First-principles data

Calculations on Ca8Mg6AlCd (Cmmm) with SevenNet-l3i5 (machine-learned potential) yield a lowest ω_opt(Γ) (< 0 if imaginary) of 18.35 cm^-1. Calculations on MgHg2ZnTe4 (I-4) with vdW-DF-C09 yield a lowest ω_opt(Γ) (< 0 if imaginary) of 28.88 cm^-1. Calculations on B4AlP3As2 (Imm2) with GGA-PBEsol yield a lowest ω_opt(Γ) (< 0 if imaginary) of 126.0 cm^-1. Calculations on valentinite (antimony trioxide) (-2.25% strain applied along the [001] axis) with GGA-PBEsol yield a lowest ω_opt(Γ) (< 0 if imaginary) of 32.55 cm^-1, a ⟨ε_∞⟩ of 5.771 and a polarization-averaged long-wavelength refractive index of 2.402. In the lab, unstrained Sb2O3 (orthorhombic, Pccn) shows a refractive index of 2.35 (at 589 nm). Calculations on Al4CuPt5 (P4/mmm) with BEEF-vdW yield a lowest ω_opt(Γ) (< 0 if imaginary) of 45.56 cm^-1. Calculations on IrPtBa2Sb2 (P-6m2) with HSE06 yield a lowest ω_opt(Γ) (< 0 if imaginary) of 32.83 cm^-1. Calculations on VSiO2 (R-3m) with GGA-PBEsol yield a lowest ω_opt(Γ) (< 0 if imaginary) of 200.4 cm^-1. Calculations on AlIn3N2Sb2 (Cm) with PET-MAD-S 1.6 (machine-learned potential) yield a lowest ω_opt(Γ) (< 0 if imaginary) of 26.54 cm^-1. Calculations on Hf2VIn (P4/mmm) with N12 yield a lowest ω_opt(Γ) (< 0 if imaginary) of 103.3 cm^-1, an optical reflectance for 589 nm light of 56.08 %, a real part of the complex refractive index at 589 nm of 4.783, an extinction coefficient at 589 nm of 3.181, a real part of the complex refractive index at 193 nm of 1.049 and an extinction coefficient at 193 nm of 2.041. With PET-OMat-S (machine-learned potential), we obtain for Ag2Au8NbTi (P4/mmm) a lowest ω_opt(Γ) (< 0 if imaginary) of 18.81 cm^-1. Calculations on Cl (Cmce) (at 3 GPa) with LDA yield a lowest ω_opt(Γ) (< 0 if imaginary) of 41.78 cm^-1. With PET-OMat-S (machine-learned potential), we obtain for FeNb3ZrN5 (Imm2) a lowest ω_opt(Γ) (< 0 if imaginary) of -63.29 cm^-1. Calculations on C12H4I4O2S4 (P-1) (at p = 2 GPa) with rVV10 yield a lowest ω_opt(Γ) (< 0 if imaginary) of 45.01 cm^-1. Calculations on TaVCo6 (Pmm2) with MACE-MPA-0 (machine-learned potential) yield a lowest ω_opt(Γ) (< 0 if imaginary) of 94.44 cm^-1. With r²SCAN, we obtain for Zn5Hg2O7 (I-4m2) a lowest ω_opt(Γ) (< 0 if imaginary) of -39.52 cm^-1. With MACE-MPA-0 (machine-learned potential), we obtain for Ti4CuNi2Pt (P4mm) a lowest ω_opt(Γ) (< 0 if imaginary) of 57.02 cm^-1.